DFT results

C2Si3 (space group Imm2); PBEsol; calculated density 3.045 g/cm³; mean distance to the closest neighbouring atom 1.842 Å; a-axis length 2.903 Å; lattice parameter b 16.87 Å; c-axis length 4.822 Å; average of the 4 shortest interatomic distances from the C site 1.841 Å